DFT results

Crystal & Space group & Functional & Magnetic moment [Bohr magnetons per atom] \\
\hline
CrAu7 & P4/mmm, No. 123 & HLE17 & 0.6 \\
Fe8Ag & I4/mmm, No. 139 & DFT (PBEsol) & 2.2 \\